Q: What does DFT-PBEsol give for WMo2Si6 (Immm)?
A: The cell volume per atom is 13.3 A^3/atom.